{"compound": "InGaZnO4:Nb (R3m, 11.1% substitution on the In site, [Nb] = 1.4×10²¹ cm⁻³)", "system": "crystal with Ga and Zn in separate layers, periodic array of neutral dopants, at the undoped r2SCAN lattice, site symmetry m, no spin-orbit coupling", "method": "r²SCAN", "remark": "the same calculation in HSE06 missed its lab check; another form is close in energy, and other methods may prefer it", "c-axis optical effective mass of the undoped host at the same electron density in the rigid-band approximation [m₀]": 0.519, "Drude effective mass transverse to the c axis of the dopant-free host with the same number of electrons in rigid bands [m₀]": 0.444}
{"compound": "ZnO (P63mc) with Hf on 1.39% of the Zn sites (5.9×10²⁰ cm⁻³)", "system": "periodic array of neutral dopants, at the undoped r2SCAN lattice, no spin-orbit coupling", "method": "LAK on r²SCAN geometries", "remark": "the same calculation in HSE06 missed its lab check", "c-axis optical effective mass of the undoped host at the same electron density in the rigid-band approximation [m₀]": 0.458, "Drude effective mass transverse to the c axis of the dopant-free host with the same number of electrons in rigid bands [m₀]": 0.475}